DFT results

| formula | method | remark | breaking Si-I bond distance at the TS [Å] | absolute value of the transition-state imaginary frequency, frozen slab [cm^-1] | net QTAIM charge on the adsorbate in the transition state [e] | ΔE_ZPE‡ for the forward reaction [eV] |
|---|---|---|---|---|---|---|
| SiHI3_ads → SiHI2_ads + I_ads on silicon-terminated Mo5Si3(110) | rev-vdW-DF2 | it probably has a faster way to split; DFT didn't follow the whole path | 2.77 | 27 | -0.16 | -0.01 |